At the ωB97M-V//ωB97X-D3(BJ) level, the gas-phase dissociative ionization e⁻ + AlBr2I → AlBr2 + I⁺ + 2 e⁻ (remark: not checked against measurements) shows a thermochemical threshold E_th(0 K) of 13.69 eV. At the r²SCAN-D4//ωB97X-D3(BJ) level, the gas-phase dissociative ionization e⁻ + Zr(OtBu)3 → Zr(OtBu)2 + OtBu⁺ (rearranged) + 2 e⁻ (remark: not checked against measurements) shows a thermochemical threshold E_th(0 K) of 11.10 eV. According to B2GP-PLYP-D3(BJ)//ωB97X-D3(BJ), the gas-phase dissociative electron attachment e⁻ + RhCp(CO)(PF3) → RhCp(PF3)⁻ + CO (remark: not checked against measurements) has a thermochemical threshold E_th(0 K) of 0.81 eV. At the ωB97M-V//ωB97X-D3(BJ) level, the gas-phase dissociative electron attachment e⁻ + NbF4Cl → NbF4 + Cl⁻ (remark: not checked against measurements) shows a thermochemical threshold E_th(0 K) of -0.06 eV. According to B2GP-PLYP-D3(BJ)//ωB97X-D3(BJ), the gas-phase dissociative electron attachment e⁻ + WCl5(OEt) → WCl4(OEt) + Cl⁻ (remark: not checked against measurements) has a thermochemical threshold E_th(0 K) of -0.99 eV. According to PBE0-D3(BJ)//ωB97X-D3(BJ), the gas-phase ion-pair formation e⁻ + AsH2Ph → AsH2⁻ + Ph⁺ + e⁻ (remark: not checked against measurements) has a thermochemical threshold E_th(0 K) of 10.13 eV. At the PBE0-D3(BJ)//ωB97X-D3(BJ) level, the gas-phase dissociative electron attachment e⁻ + Al2Me6 → AlMe3⁻ + AlMe3 (remark: not checked against measurements) shows a thermochemical threshold E_th(0 K) of 0.95 eV. According to r²SCAN-D4//ωB97X-D3(BJ), dissociative ionization of gaseous ScCl2(SH) to ScCl2⁺ + SH + 2e⁻ by electron impact (remark: not checked against measurements) has a thermochemical threshold E_th(0 K) of 10.96 eV. According to B2GP-PLYP-D3(BJ)//ωB97X-D3(BJ), the gas-phase dissociative ionization e⁻ + TaCl5(NHMe2) → TaCl4(NHMe2) + Cl⁺ + 2 e⁻ (remark: not checked against measurements) has a thermochemical threshold E_th(0 K) of 16.67 eV. At the ωB97M-V//ωB97X-D3(BJ) level, the electron-attachment-induced fragmentation of vapor-phase CFBrI into CBrI⁻ and neutral F (remark: not checked against measurements) shows a thermochemical threshold E_th(0 K) of 2.26 eV. According to r²SCAN-D4//ωB97X-D3(BJ), the fragmentation of an isolated CF3OCH3 molecule into CF3⁻ and OCH3 upon electron attachment (parent molecule: methyl trifluoromethyl ether) (remark: not checked against measurements) has a thermochemical threshold E_th(0 K) of 2.59 eV. At the PBE0-D3(BJ)//ωB97X-D3(BJ) level, the gas-phase dissociative ionization e⁻ + AlMe2(acac) → AlMe(acac)⁺ + CH3 + 2 e⁻ (acac: acetylacetonato) (remark: not checked against measurements) shows a thermochemical threshold E_th(0 K) of 8.57 eV.